r2SCAN shifted to the HSE06 gap predicts that NiFeSe4 in P21/c has a computed absorption onset energy minus bandgap of 0.28 eV, a threshold energy for direct absorption of 10 per micrometer of 2.05 eV, an α_direct at λ = 589 nm of 13 per μm and a photovoltaic efficiency limit of a 0.5 μm film from direct optical transitions of 21.6 %.